Computed values

Y₃InN₂ in P6₃/mmc, hexagonal, at a pressure of 8 GPa
functional: DFT-r2SCAN
density of states within about 0.4 eV of the Fermi energy: 0.313 states/eV per atom

BaSe in P6₃/mmc, hexagonal
functional: DFT-r2SCAN
effective mass of electrons: 0.55 m₀

In₆NP₄As in P3m1, trigonal
functional: DFT-r2SCAN
single-crystal elastic constant C44: 28.81 GPa
Voigt-Reuss-Hill Poisson ratio ν_VRH: 0.304
empirically estimated Vickers hardness: 4.810 GPa
longitudinal wave speed c_L in a polycrystal: 4.704 km/s
polycrystalline shear wave velocity: 2.496 km/s
Debye characteristic temperature from elastic data: 286.3 K

PtO in Fm3̄m, cubic
functional: SCAN
remark: doubtful: it includes the strain energy of another functional's geometry
relative energy vs. the P42/m polymorph: 841.5 meV/atom

Ti₂Cu₂WRu₃ in P4mm, tetragonal
functional: DFT-PBEsol
single-crystal elastic constant C33: 344.3 GPa
single-crystal elastic constant C44: 110.3 GPa
Voigt-Reuss-Hill Poisson ratio ν_VRH: 0.318
longitudinal wave speed c_L in a polycrystal: 5.685 km/s
polycrystalline shear wave velocity: 2.934 km/s
Debye characteristic temperature from elastic data: 409.2 K

Rb2O8IBr in I-4m2, at 2.5 GPa
functional: DFT-HSE06
theoretical E_gap: 4.71 eV

high-pressure clinoenstatite (MgSiO₃)
functional: DFT-HSE06
theoretical direct band gap: 6.806 eV
measured: MgSiO3 (enstatite, Pbca): band gap 8.8 eV (300 K, normal-incidence specular reflectance)

KBaBi in F4̄3m, cubic
functional: DFT-r2SCAN
formation energy: -0.89 eV/atom